At the DFT (PBEsol) level, LiY2AuO2Te2 (space group P-4m2) (uniaxial [100] strain of +0.8%) shows a cell volume per atom of 19 Å3/atom.